Sn2Se3 (space group C2/m); r2SCAN+rVV10; mean specific surface energy of the Wulff polyhedron: 0.27 J m⁻²; fractional area of the dominant set of symmetry-equivalent faces on the Wulff polyhedron: 34 %; flatness of the minimum-surface-energy crystal shape: 1.07; elongation of the Wulff polyhedron: 1.42; degree of sphericity of the equilibrium crystal habit: 0.86; formation energy of a 5-nanometer particle: -0.346 eV/atom
trigonal Ti$_{24}$CsO$_{6}$N$_{21}$ (space group P$\bar{3}$1m, No. 162); r2SCAN; mean specific surface energy of the Wulff polyhedron: 0.68 J m⁻²; fractional area of the dominant set of symmetry-equivalent faces on the Wulff polyhedron: 72 %; flatness of the minimum-surface-energy crystal shape: 4.9; elongation of the Wulff polyhedron: 1; degree of sphericity of the equilibrium crystal habit: 0.60; formation energy of a 5-nanometer particle: -2.071 eV/atom
cubic La$_{3}$AsTe$_{3}$ (space group P2$_{1}$3, No. 198); PBEsol; mean specific surface energy of the Wulff polyhedron: 0.71 J m⁻²; fractional area of the dominant set of symmetry-equivalent faces on the Wulff polyhedron: 40 %; flatness of the minimum-surface-energy crystal shape: 1; elongation of the Wulff polyhedron: 1; degree of sphericity of the equilibrium crystal habit: 0.98; formation energy of a 5-nanometer particle: -1.430 eV/atom
tetragonal Cu$_{2}$BaO$_{4}$ (space group P4/mnc, No. 128); r2SCAN+U; mean specific surface energy of the Wulff polyhedron: 0.54 J m⁻²; fractional area of the dominant set of symmetry-equivalent faces on the Wulff polyhedron: 84 %; flatness of the minimum-surface-energy crystal shape: 1; elongation of the Wulff polyhedron: 3.19; degree of sphericity of the equilibrium crystal habit: 0.74; formation energy of a 5-nanometer particle: -1.284 eV/atom
KTa14Si14N35 (space group P-6); r2SCAN+rVV10; mean specific surface energy of the Wulff polyhedron: 0.52 J m⁻²; fractional area of the dominant set of symmetry-equivalent faces on the Wulff polyhedron: 87 %; flatness of the minimum-surface-energy crystal shape: 11.78; elongation of the Wulff polyhedron: 1; degree of sphericity of the equilibrium crystal habit: 0.40
trigonal HgZrScB$_{3}$ (space group P$\bar{3}$m1, No. 164); r2SCAN; mean specific surface energy of the Wulff polyhedron: 1.32 J m⁻²; fractional area of the dominant set of symmetry-equivalent faces on the Wulff polyhedron: 56 %; flatness of the minimum-surface-energy crystal shape: 2.77; elongation of the Wulff polyhedron: 1; degree of sphericity of the equilibrium crystal habit: 0.78; formation energy of a 5-nanometer particle: -0.652 eV/atom
monoclinic Ta$_{2}$Al$_{3}$Gd$_{4}$TlO$_{16}$ (space group P2$_{1}$/c, No. 14); r2SCAN+rVV10; mean specific surface energy of the Wulff polyhedron: 0.75 J m⁻²; fractional area of the dominant set of symmetry-equivalent faces on the Wulff polyhedron: 70 %; flatness of the minimum-surface-energy crystal shape: 4.33; elongation of the Wulff polyhedron: 1.01; degree of sphericity of the equilibrium crystal habit: 0.64; formation energy of a 5-nanometer particle: -3.284 eV/atom
tetragonal Zr$_{2}$Si$_{2}$SbSe (space group P4/nmm, No. 129); r2SCAN; mean specific surface energy of the Wulff polyhedron: 0.56 J m⁻²; fractional area of the dominant set of symmetry-equivalent faces on the Wulff polyhedron: 69 %; flatness of the minimum-surface-energy crystal shape: 4.47; elongation of the Wulff polyhedron: 1; degree of sphericity of the equilibrium crystal habit: 0.64; formation energy of a 5-nanometer particle: -0.788 eV/atom
tetragonal ZnLa$_{2}$BaSe$_{4}$S (space group I4/mcm, No. 140); r2SCAN+rVV10; mean specific surface energy of the Wulff polyhedron: 0.69 J m⁻²; fractional area of the dominant set of symmetry-equivalent faces on the Wulff polyhedron: 44 %; flatness of the minimum-surface-energy crystal shape: 1.02; elongation of the Wulff polyhedron: 1; degree of sphericity of the equilibrium crystal habit: 0.95; formation energy of a 5-nanometer particle: -1.913 eV/atom
CsPt4CdB2 (space group I-42m), face: (0 0 1); r2SCAN (remark: with most of the surface rearranged); mean specific surface energy of the Wulff polyhedron: 0.71 J m⁻²; fractional area of the dominant set of symmetry-equivalent faces on the Wulff polyhedron: 36 %; flatness of the minimum-surface-energy crystal shape: 2.13; elongation of the Wulff polyhedron: 1; degree of sphericity of the equilibrium crystal habit: 0.86; formation energy of a 5-nanometer particle: -0.179 eV/atom
tetragonal Al$_{2}$Pd$_{5}$Y (space group I4/mmm, No. 139), face: (0 0 1); r2SCAN; mean specific surface energy of the Wulff polyhedron: 1.63 J m⁻²; fractional area of the dominant set of symmetry-equivalent faces on the Wulff polyhedron: 41 %; flatness of the minimum-surface-energy crystal shape: 1.04; elongation of the Wulff polyhedron: 1; degree of sphericity of the equilibrium crystal habit: 0.95; formation energy of a 5-nanometer particle: -0.755 eV/atom
hexagonal Bi$_{3}$Sr$_{5}$ (space group P6$_{3}$/mcm, No. 193), face: (0 0 1); r2SCAN+rVV10; mean specific surface energy of the Wulff polyhedron: 0.67 J m⁻²; fractional area of the dominant set of symmetry-equivalent faces on the Wulff polyhedron: 27 %; flatness of the minimum-surface-energy crystal shape: 1.14; elongation of the Wulff polyhedron: 1; degree of sphericity of the equilibrium crystal habit: 0.97; formation energy of a 5-nanometer particle: -0.899 eV/atom
orthorhombic Zr$_{2}$GeSiSbTe (space group Pmm2, No. 25); r2SCAN; mean specific surface energy of the Wulff polyhedron: 0.72 J m⁻²; fractional area of the dominant set of symmetry-equivalent faces on the Wulff polyhedron: 52 %; flatness of the minimum-surface-energy crystal shape: 2.48; elongation of the Wulff polyhedron: 1; degree of sphericity of the equilibrium crystal habit: 0.79; formation energy of a 5-nanometer particle: -0.591 eV/atom
rhombohedral TiHf$_{2}$BaN$_{4}$ (space group R$\bar{3}$m, No. 166); r2SCAN; mean specific surface energy of the Wulff polyhedron: 0.84 J m⁻²; fractional area of the dominant set of symmetry-equivalent faces on the Wulff polyhedron: 43 %; flatness of the minimum-surface-energy crystal shape: 1.86; elongation of the Wulff polyhedron: 1; degree of sphericity of the equilibrium crystal habit: 0.81; formation energy of a 5-nanometer particle: -1.546 eV/atom
monoclinic LaCsTe$_{2}$ (space group C2/m, No. 12); r2SCAN+rVV10; mean specific surface energy of the Wulff polyhedron: 0.34 J m⁻²; fractional area of the dominant set of symmetry-equivalent faces on the Wulff polyhedron: 45 %; flatness of the minimum-surface-energy crystal shape: 1.15; elongation of the Wulff polyhedron: 1.17; degree of sphericity of the equilibrium crystal habit: 0.83; formation energy of a 5-nanometer particle: -1.591 eV/atom
hexagonal Ni$_{5}$Fe$_{6}$Ca$_{4}$ (space group P$\bar{6}$2m, No. 189); r2SCAN; mean specific surface energy of the Wulff polyhedron: 1.23 J m⁻²; fractional area of the dominant set of symmetry-equivalent faces on the Wulff polyhedron: 37 %; flatness of the minimum-surface-energy crystal shape: 1; elongation of the Wulff polyhedron: 1.32; degree of sphericity of the equilibrium crystal habit: 0.95; formation energy of a 5-nanometer particle: 0.256 eV/atom
tetragonal SnAl$_{5}$Ga$_{2}$Mn$_{6}$ (space group P4/nmm, No. 129); r2SCAN; mean specific surface energy of the Wulff polyhedron: 0.62 J m⁻²; fractional area of the dominant set of symmetry-equivalent faces on the Wulff polyhedron: 71 %; flatness of the minimum-surface-energy crystal shape: 4.69; elongation of the Wulff polyhedron: 1; degree of sphericity of the equilibrium crystal habit: 0.63; formation energy of a 5-nanometer particle: -0.124 eV/atom
monoclinic KMg$_{2}$BF$_{8}$ (space group P2$_{1}$/m, No. 11); r2SCAN; mean specific surface energy of the Wulff polyhedron: 0.27 J m⁻²; fractional area of the dominant set of symmetry-equivalent faces on the Wulff polyhedron: 54 %; flatness of the minimum-surface-energy crystal shape: 2.03; elongation of the Wulff polyhedron: 1.64; degree of sphericity of the equilibrium crystal habit: 0.76; formation energy of a 5-nanometer particle: -3.427 eV/atom
monoclinic Bi$_{3}$SnTi$_{6}$Cs (space group C2/m, No. 12); r2SCAN+rVV10; mean specific surface energy of the Wulff polyhedron: 0.38 J m⁻²; fractional area of the dominant set of symmetry-equivalent faces on the Wulff polyhedron: 74 %; flatness of the minimum-surface-energy crystal shape: 5.18; elongation of the Wulff polyhedron: 1; degree of sphericity of the equilibrium crystal habit: 0.59; formation energy of a 5-nanometer particle: -0.260 eV/atom
tetragonal Al$_{2}$SrSi$_{4}$S$_{12}$ (space group P4/mcc, No. 124); r2SCAN+rVV10; mean specific surface energy of the Wulff polyhedron: 0.37 J m⁻²; flatness of the minimum-surface-energy crystal shape: 1; elongation of the Wulff polyhedron: 2.94; formation energy of a 5-nanometer particle: -0.987 eV/atom
tetragonal CuTlF$_{3}$ (space group I4/mcm, No. 140); r2SCAN; mean specific surface energy of the Wulff polyhedron: 0.40 J m⁻²; fractional area of the dominant set of symmetry-equivalent faces on the Wulff polyhedron: 39 %; flatness of the minimum-surface-energy crystal shape: 1; elongation of the Wulff polyhedron: 1.38; degree of sphericity of the equilibrium crystal habit: 0.93; formation energy of a 5-nanometer particle: -1.864 eV/atom
LaZrN2 (space group R-3m); r2SCAN; mean specific surface energy of the Wulff polyhedron: 1.06 J m⁻²; fractional area of the dominant set of symmetry-equivalent faces on the Wulff polyhedron: 97 %; flatness of the minimum-surface-energy crystal shape: 1; elongation of the Wulff polyhedron: 1.05; degree of sphericity of the equilibrium crystal habit: 0.82; formation energy of a 5-nanometer particle: -1.617 eV/atom
cubic MgLa$_{3}$N (space group Pm$\bar{3}$m, No. 221); r2SCAN+rVV10; mean specific surface energy of the Wulff polyhedron: 0.96 J m⁻²; fractional area of the dominant set of symmetry-equivalent faces on the Wulff polyhedron: 53 %; flatness of the minimum-surface-energy crystal shape: 1; elongation of the Wulff polyhedron: 1; degree of sphericity of the equilibrium crystal habit: 0.94; formation energy of a 5-nanometer particle: -0.520 eV/atom
monoclinic Be$_{2}$ZnKCsTe$_{4}$ (space group C2/m, No. 12); r2SCAN+rVV10; mean specific surface energy of the Wulff polyhedron: 0.31 J m⁻²; fractional area of the dominant set of symmetry-equivalent faces on the Wulff polyhedron: 30 %; flatness of the minimum-surface-energy crystal shape: 1.05; elongation of the Wulff polyhedron: 1.1; degree of sphericity of the equilibrium crystal habit: 0.94; formation energy of a 5-nanometer particle: -0.684 eV/atom